compound, case, method, remark, "Franck–Condon (vertical) transition level from charge +1 to +2, above Ev of a-In₂O₃ [eV]", reorganisation energy released in charge state +2 after vertical charge transition from +1 [eV], mass-weighted displacement ΔQ between charge states +2 and +1 [amu^½ Å]
an O vacancy near the interface of amorphous HfO2 on amorphous In2O3, "1.0 Å into the amorphous HfO2 from interface 1, at a site bonded to 3 Hf + 1 In", HSE06, one site in one model; one charge is only metastable; not converged with the cell's size; a lower structure may be missing; this method missed its lab check; includes rebonding, 2.11, 1.01, 6.6